BaCuIn6 (space group P4/mmm)
functional: DFT-r2SCAN
share of sunlight that a flat surface absorbs: 33 %
plasmonic quality −ε1/ε2 at 633 nm: 0.21
reflectance at 633 nm: 63 %
transmittance of daylight through a film 10 nm thick: 18 %